Within r²SCAN, a (101)-oriented tetragonal Pd₂Ge surface (I4/mmm, no. 139) (13.3 Å film) is found to have an average DOS within approximately ±0.2 eV of the Fermi level of 0.282 states/eV per atom. The (100) surface of YNiGe2 (Cmcm) (6.1 Å film) was studied in LDA, where its average DOS within approximately ±0.2 eV of the Fermi level equals 0.917 states/eV per atom. Within LDA, the (110) surface of Nb3Cr (Fm-3m) (9.0 Å film) is found to have an average DOS within approximately ±0.2 eV of the Fermi level of 1.163 states/eV per atom. Within r²SCAN, a (010)-oriented orthorhombic Cr₄N surface (Fdd2, no. 43) (9.2 Å film) is found to have an average DOS within approximately ±0.2 eV of the Fermi level of 0.858 states/eV per atom. a (010)-oriented orthorhombic GaPd₂Ba surface (Pmmn, no. 59) (13.9 Å film) was studied in r²SCAN+SOC, where its average DOS within approximately ±0.2 eV of the Fermi level equals 0.447 states/eV per atom. A (010) film of Sc6SiSe5 (about 12 Å thick ({110} on the underlying cubic axes), with Fe for the outermost Sc) was studied in HSE, where its average DOS within approximately ±0.2 eV of the Fermi level equals 0.130 states/eV per atom, its spin polarization near the Fermi level equals -43.14 % and its maximum local spin moment equals 3.021 Bohr magnetons. Within BEEF-vdW, a two-dimensional structure of monoclinic TaFeTe₃ (P2₁/m, no. 11) (2 layers) is found to have an average DOS within approximately ±0.2 eV of the Fermi level of 0.411 states/eV per atom and a maximum local spin moment of 2.159 Bohr magnetons. Within HSE, the (10-10) surface of CoMoAs2 (P63/mmc) (5.9 Å film) is found to have an average DOS within approximately ±0.2 eV of the Fermi level of 0.378 states/eV per atom. a (110)-oriented tetragonal Sn₂In₂Ag surface (I4mm, no. 107) (11.5 Å film) was studied in LDA, where its average DOS within approximately ±0.2 eV of the Fermi level equals 0.444 states/eV per atom. Within HSE, a (101̄0)-oriented rhombohedral NiRu₅ surface (R32, no. 155) (5.3 Å film) is found to have an average DOS within approximately ±0.2 eV of the Fermi level of 0.957 states/eV per atom. A (001) surface slab of WV (about 9 Å thick ({110} on the underlying cubic axes), with Hf for the outermost V) was studied in r²SCAN, where its average DOS within approximately ±0.2 eV of the Fermi level equals 0.865 states/eV per atom. a (110)-oriented orthorhombic NiHf₂C surface (Cmcm, no. 63) (16.4 Å film) was studied in GGA-PBEsol, where its average DOS within approximately ±0.2 eV of the Fermi level equals 0.544 states/eV per atom. Within r²SCAN, a (010)-oriented monoclinic Mo₄V surface (C2/m, no. 12) (8.7 Å film) is found to have an average DOS within approximately ±0.2 eV of the Fermi level of 0.801 states/eV per atom. a (101̄0)-oriented trigonal NbHg₂F₆ surface (P3̄1m, no. 162) (4.3 Å film) was studied in r²SCAN, where its average DOS within approximately ±0.2 eV of the Fermi level equals 0.540 states/eV per atom. Within HSE, orthorhombic Ga₂Co₃Mn (Cmmm, no. 65) (remark: doubtful: the cells may be in different spin or electronic states, so their differences needn't come from the stated change) is found to have an average DOS within approximately ±0.2 eV of the Fermi level of 0.407 states/eV per atom and a spin polarization near the Fermi level of -25.98 %. Within GGA-PBEsol, Fe4Ni (R-3m) (remark: doubtful) is found to have an average DOS within approximately ±0.2 eV of the Fermi level of 1.380 states/eV per atom, a spin polarization near the Fermi level of -1.24 % and a maximum local spin moment of 1.493 Bohr magnetons.